Calculated properties

interstitial H in loosely packed, low-density amorphous InGaZnO$_4$ (5.24 g/cm³), average of O sites with first-shell composition In3Zn1 by r²SCAN (remark: a learned potential made the glass; not checked against measurements) → energy relative to the average O site (charge +1) -0.05 eV